| Formula | System | Theory | d_min(F_ads-Pt_surf) [Å] |
|---|---|---|---|
| atomic F adsorbed on Pt(111), with a quarter layer of O in fcc hollows (2×2) | areal density of adsorbates: 0.94 nm⁻² | RPBE | 2.00 |